(110) face of germanium capped with chlorine atoms, neutral Se atom on Ge's site, 1.36 nm² cell
functional: r2SCAN+rVV10
remark: includes the strain of a crowded layer; the dopant has lost some of that site's bonds
d_mean of the Se–host bonds, Se in the 2nd atomic layer: 2.51 Å